Computed values

ordered Hf₂In₂.₅Al₀.₅ (P4/m)
functional: r2SCAN
mass per unit volume: 10.42 g cm⁻³
formation energy ΔEcp relative to the most competing phases: 30 meV per atom
E_coh: 4.37 eV atom⁻¹
total density of states (TDOS) at EF: 0.47 per eV per atom